Simulation summary

compound & case & method & remark & result \\
\hline
amorphous-phase TiO$_2$ & reaction Ti-O + H2S → Ti-SH + H-O of one molecule with one Ti-O bond, one typical bond, r = 1.94 Å, θ(Ti–O–Ti) = 113°/134° to it, nearest neighbors of attacked Ti: 6 O, of leaving O: 3 Ti & r²SCAN+rVV10 & a learned potential made the glass; the molecule splits at another bond first & calculated Γ–Γ gap of the periodic cell in the product configuration 2.04 eV \\
porous organosilicate glass (SiCOH) with two methyl groups to three Si (modelled as Si27C18O45H54) & reaction Si-O + CH3OH → Si-OCH3 + H-O of one molecule with one Si-O bond, at one 1.61 Å bond picked for a low transition state, with the attacked Si bonded to 4 O, and the leaving O to 2 Si at an angle of 148° to the bond & PBE0-D3(BJ) on r²SCAN+rVV10 geometries & the glass is a bond-switching model & calculated band gap at Γ of the host cell before the molecule is added 7.77 eV; calculated HOMO–LUMO gap of the reactant-complex cell at Γ 6.64 eV; calculated E$_g$ (Γ point, TS) 7.60 eV; calculated Γ–Γ gap of the periodic cell in the product configuration 7.69 eV \\
a-SiO$_2$ (normal density, bond-switching model) & reaction Si-O + HBr → Si-Br + H-O of one molecule with one Si-O bond, one site chosen for a low-lying TS, d(Si–O) = 1.62 Å, ∠Si–O–Si = 122°, 4 O on the attacked Si, 2 Si on the leaving O & PBE0-D3(BJ) on r²SCAN+rVV10 geometries & the glass is a bond-switching model & calculated band gap at Γ of the host cell before the molecule is added 8.31 eV; calculated HOMO–LUMO gap of the reactant-complex cell at Γ 7.03 eV \\
amorphous InGaZnO4 & reaction Zn-O + H2 → Zn-H + H-O of one molecule with one Zn-O bond, at one 1.99 Å bond picked for a low product, with the attacked Zn bonded to 4 O, and the leaving O to 1 Ga, 1 Zn and 1 In at angles of 100° and 116° to the bond & r²SCAN+rVV10 & a learned potential made the glass & calculated band gap at Γ of the host cell before the molecule is added 1.49 eV; calculated HOMO–LUMO gap of the reactant-complex cell at Γ 1.49 eV \\